## VScGe4 [F222]
GGA-PBEsol results
volume: 15.8 Å³ per atom